Computed values

With r²SCAN, we obtain for Hf2Mn3Fe in P63/mmc a calculated band gap of 0.00 eV. With GGA-PBEsol, we obtain for the (100) surface plane of tetragonal Al₅Co₂Ta in I4/mmm (9.7 Å film) a surface energy of 2.31 J/m². With r²SCAN, we obtain for a neutral Ga-on-In antisite in a sheet of InGa3Se3S (32-atom cell) a calculated widest gap near the Fermi level of 2.209 eV and a calculated gap between filled and empty levels of 2.209 eV. With r2SCAN+SOC, we obtain for neutral interstitial N in tetragonal BLaPtRh₂ in P4/mmm (30-atom cell) a density of states within about 0.4 eV of the Fermi level of 0.273 states/eV per atom. Calculations on a substitutional Nb impurity at the vanadium site in hexagonal B₆CrV₂ in P6/mmm (1 in 12) with SevenNet-l3i5 (machine-learned potential) yield a substitution energy of 0.54 eV. With HSE, we obtain for the (11-20) surface of GaB2P2Sb in P3m1 (9.0 Å film) an ionization energy of 5.18 eV. Calculations on a neutral Al monovacancy (next to 11 Al and 1 Pt) in tetragonal Al₈Pt in I4/mmm (27-atom cell, Al-rich) with GGA-PBEsol (remark: doubtful) yield a formation energy of 0.83 eV. With vdW-DF3-opt2, we obtain for a substitutional Bi impurity at the Y site (12-fold site) in hexagonal TeY₈ in P6̄2m (1 in 24) a density of states within about 0.4 eV of the Fermi level of 1.205 states/eV per atom.